| Formula | Space group | Theory | Strong-absorption onset (α = 10 μm⁻¹) [eV] | Reflectance at 589 nm [%] | Index of refraction at 589 nm | 589 nm extinction coefficient | Index of refraction at 193 nm | 193 nm extinction coefficient |
|---|---|---|---|---|---|---|---|---|
| YSeCl | F-43m | evGW@r²SCAN | 4.916 | 14.87 | 2.255 | 0.000 | 2.823 | 1.661 |
| MgHgF4 | P4/mmm | HSE06 | 5.837 | 4.355 | 1.527 | 0.000 | 1.768 | 0.288 |
| CdBiO2I | I4mm | mBJ | 3.624 | 16.91 | 2.397 | 0.000 | 2.133 | 1.476 |
| YLiO2 | R-3m | r2SCAN | 4.838 | 8.882 | 1.849 | 0.000 | 2.224 | 0.566 |